the bimolecular oxidative-addition reaction between Rh(CH<sub>2</sub>CHCH<sub>2</sub>)(CO)<sub>2</sub>(g) and N<sub>2</sub>H<sub>4</sub>(g) producing Rh(CH<sub>2</sub>CHCH<sub>2</sub>)(NH<sub>2</sub>)<sub>2</sub>(CO)<sub>2</sub>(g) was studied in ωB97M-V//ωB97X-D3(BJ) (remark: this method missed its lab check on transition metals' reaction enthalpies; a species has a lower, rearranged form), where its enthalpy of reaction at 298 K equals 39.3 kJ/mol, its free enthalpy of reaction Δ<sub>r</sub>G at 100 °C and 1 bar equals 100.7 kJ/mol, its free enthalpy of reaction Δ<sub>r</sub>G at 200 °C and 1 bar equals 116.7 kJ/mol, its free enthalpy of reaction Δ<sub>r</sub>G at 300 °C and 1 bar equals 132.2 kJ/mol and its free enthalpy of reaction Δ<sub>r</sub>G at 400 °C and 1 bar equals 147.4 kJ/mol.
Within ωB97M-V/C-PCM//B3LYP-D4, the aqueous cleavage of the Si-O bond of Si(OH)2F-OSiH3 (a cluster model of SiO2) by H3PO4 (no further explicit waters, etchant at 1 mol/L, associative path) (remark: this method missed its lab check) is found to have a free energy of the product complex with respect to the isolated reactants at 25 °C of 38.6 kJ/mol.
Within RPBE on r2SCAN geometries, vacancy-assisted Cr migration in Ni<sub>2</sub>Al<sub>3</sub> (space group P-3m1, trigonal) (Ni sublattice, paired with V_Ni, rich limits at the elemental references or the onset of spontaneous vacancy formation, other compounds not considered) (remark: the same calculation in r2SCAN missed its lab check; an upper bound; diffusion in real samples may be far faster) is found to have an activation energy of diffusion with equilibrium vacancies, Ni-rich of 3.90 eV and an activation energy of diffusion with equilibrium vacancies, Al-rich of 2.41 eV.
Within r2SCAN with HSE06 band edges, a Rh atom occupying a Ti lattice site in cubic strontium titanium trioxide (space group Pm-3m, cubic) (remark: a further charge may be stable) is found to have a maximum stable charge state of 2 e and a lowest stable charge state q of -1 e.
A defect pair of a Li atom occupying a Ga lattice site and interstitial Li in GaN (gallium mononitride) (charge +1, spin 1, about Cs symmetry, nucleus: Ga with 4 N at 1.91 to 2.00 Å and 1 Li at 2.48 Å, 2.0 Å from the atom with the most spin) was studied in PBEsol on HSE06 geometries (remark: the isotropic part lacks core polarization), where its A<sub>iso</sub>(⁶⁹Ga) equals -30.2 MHz and its ⁶⁹Ga anisotropic hyperfine parameter b (A∥ = a + 2b) equals 1.27 MHz.
Within RPBE//rev-vdW-DF2, the reaction ScCp2Cl* → ScCp2* + Cl* on Al/Sc-terminated Al3Sc(111) precovered with 6.9 CH3 per nm² (surface cell area 2.03 nm²) (remark: it binds differently on the clean surface) is found to have a transition-state energy relative to that on the clean surface, both referenced to the gas phase of 1.48 eV.
HBr adsorbate on OCH<sub>3</sub>-modified α-cristobalite SiO<sub>2</sub>(101) (OCH<sub>3</sub>: 4.9 nm⁻²) (coverage 0.61 per nm², reacted: split into CH3Br (with CH3 from the surface, unbound) and H (on O), 1 Br-H bond opened) was studied in rev-vdW-DF2//r2SCAN+rVV10 (remark: not checked against measurements; other products may be lower), where its reactive adsorption energy from the gas (negative if exothermic) equals -0.72 eV.
Within HSE06 on r2SCAN geometries, an O atom (bonded to 2 In and 1 Ga; 2.82 Å from the defect) at an O vacancy holding one H (charge +1; as H on metal; the missing O was bonded to 1 In and 2 Ga; nearest metals Ga at 1.7 Å, In at 2.0 Å, Ga at 2.6 Å, Ga at 3.3 Å and In at 3.4 Å) in amorphous ternary oxide containing indium and gallium in a mole ratio of 1 to 2 (remark: such values missed their lab check; a learned potential made the glass) is found to have a ¹⁷O QCC (C_Q) of 5.71 MHz.
Within DFT-HSE06, an As vacancy complexed with 2 H near the Al<sub>2</sub>O<sub>3</sub>/As-terminated In<sub>0.5</sub>Ga<sub>0.5</sub>As(001) heterointerface (d = 1.1 Å into In<sub>0.5</sub>Ga<sub>0.5</sub>As, interface 1: upper As-term. In<sub>0.5</sub>Ga<sub>0.5</sub>As(001)/Al<sub>2</sub>O<sub>3</sub>) (remark: one site in one model; a metastable level; the passivant doesn't stay bonded at the defect; its depth differs with its charge; this method missed its lab check) is found to have a thermodynamic charge transition level ε(+5/+4) referenced to the In<sub>0.5</sub>Ga<sub>0.5</sub>As valence band maximum of 0.20 eV and a thermodynamic charge transition level ε(+3/+2) referenced to the In<sub>0.5</sub>Ga<sub>0.5</sub>As valence band maximum of 0.40 eV.
the reaction SiH* → H* + Si* on Si/Ti-terminated Ti5Si3(0001) was studied in rev-vdW-DF2 (remark: not checked against measurements; the program warned about an electronic state), where its reaction energy at infinite separation of the adsorbed species equals -0.90 eV.
Within DFT-PBEsol, polar Pca2₁ ZrO<sub>2</sub> containing Nd on 6.25% of cation sites together with compensating O-site vacancies on 1.56% of O sites ((111) layer under equibiaxial strain of -2%, one Zr<sub>30</sub>Nd<sub>2</sub>O<sub>63</sub> special quasi-random cell, domain-wall-free switching through Pbcm with oxygen displaced across the cation layers) (remark: not checked against measurements) is found to have a switching barrier E<sub>b</sub> of 118.4 meV per formula unit, an E<sub>reversed</sub> − E<sub>initial</sub> (dopants fixed in place) of 10.8 meV per formula unit and a c-axis spontaneous polarization, half the polarization change on switching of 65.5 μC/cm2.
Sc in place of one Ir atom 3.8 Å below the Ir(100) surface was studied in RPBE on rescaled rev-vdW-DF2 geometries (remark: the same calculation in rev-vdW-DF2 missed its lab check on pure metals; the real surface reconstructs, unlike this one), where its Sc_Ir defect formation energy with chemical potentials from solid Sc and solid Ir equals -1.78 eV.
Within DD-PBE0, an O vacancy holding one H in amorphous In-Sc oxide (In:Sc = 5:1) (remark: a learned potential made the glass; not checked against measurements; leaves out levels buried in the valence band; some of its traps are shallow in r2SCAN, and may ionise in a larger cell) is found to have a standard deviation over sites of the occupied Kohn-Sham defect level, charge -1 of 0.34 eV.
Within HISS, a Ga-on-P antisite defect in GaP (gallium monophosphide) (total magnetic moment 1 μB for q = -1 and 0 μB for q = -2) (remark: such values missed their lab check) is found to have an E<sub>em</sub>^vert (e⁻ capture, initial q = -1) of 0.78 eV, a vertical electron photoionization energy of the defect in charge state -2 of 1.43 eV, a classical (Franck-Condon) emission energy for radiative hole capture at charge -2 of 1.11 eV and a vertical optical transition energy for hole ionization at q = -1 of 1.76 eV.
Ni(PF3)4 adsorbed on Al/Ni-terminated NiAl(110) precovered with 11.0 H per nm² (1.64 nm² cell) was studied in r2SCAN+rVV10//rev-vdW-DF2 (remark: the same calculation in rev-vdW-DF2 missed its lab check on clean surfaces), where its adsorbate binding energy (negative = attractive) equals -0.62 eV and its adsorption energy penalty vs. the clean surface (positive = weaker binding) equals -0.10 eV.
A surface Ru atom (bonded to 9 Ru, and to F of the adsorbate; 1.2 Å below the adsorbate-free surface's top heavy atom; one of 2 alike) beside intact adsorbed TiF4 on Ru(0001)-p(2×2)-O (θ = 1/4, hcp sites) (adsorbate coverage of 0.99 per nm²) was studied in r2SCAN+rVV10 (remark: a bond of the surface opens), where its shortest Ru–Ru bond equals 2.57 angstrom, its largest bond length d(Ru–Ru) equals 2.74 angstrom and its surface–adsorbate Ru–F bond length equals 2.16 angstrom.